DFT results

r2SCAN + SOC run on monoclinic Ca2Sr3Si2N6 in C2/c, holes in the valence band finished: Seebeck coefficient at 600 K (doping 1e+18 per cm³) = 659 μV/K, Seebeck coefficient at 600 K (doping 1e+19 per cm³) = 461 μV/K, Seebeck coefficient at 600 K (doping 1e+20 per cm³) = 268 μV/K, Seebeck coefficient at 600 K (doping 1e+21 per cm³) = 106 μV/K
HSE06 + SOC run on monoclinic Ag2SiSe3 in Cc, n-type carriers finished: Seebeck coefficient at 600 K (doping 1e+18 per cm³) = -389 μV/K, Seebeck coefficient at 600 K (doping 1e+19 per cm³) = -200 μV/K, Seebeck coefficient at 600 K (doping 1e+20 per cm³) = -65 μV/K